DFT results

Compound; Case; Theory; Remark; Restoring force on AlCl2 at 7.9 fs [eV/Å]; Restoring force on AlCl2 at 15.9 fs [eV/Å]; Restoring force on AlCl2 at 24.04 fs [eV/Å]; Restoring force on AlCl2 at 32.35 fs [eV/Å]; Restoring force on AlCl2 at 40.85 fs [eV/Å]; Restoring force on AlCl2 at 51.08 fs [eV/Å]
reconstructed a-Al2O3 surface with OH, where Cl has displaced OH at 5.4 per square nanometre; recoil ejection of AlCl2 from the surface, COM kick to AlCl2 along the outward normal, E_recoil = 23.68 eV, 2 Al-O bonds to slab, group's Al at depth 1.77 Å from topmost atom, A_cell = 1.11 nm², T = 0 K, one run; r2SCAN molecular dynamics; a learned potential made the glass; 3.92; 4.28; 3.78; 3.35; 3.24; 3.31